Simulation summary

1. Cd$_{2}$ZnS$_{2}$Se (space group No. 44): PBE hole mass (harmonic mean over directions) 0.273 m_e
2. Ba$_{2}$ZrSnO$_{6}$ (space group No. 123), [001] axis strained uniaxially by -1%: PBE hole mass (harmonic mean over directions) 1.188 m_e
3. GaAl$_{3}$P$_{2}$Sb$_{2}$ (space group No. 115), (001) biaxial strain, ε = +1%: PBE hole mass (harmonic mean over directions) 0.193 m_e, energy relative to the unstrained cell 1.444 meV/atom, mean in-plane stress, positive in tension 0.949 GPa
4. sinoite (disilicon dinitride oxide): PBE hole mass (harmonic mean over directions) 2.375 m_e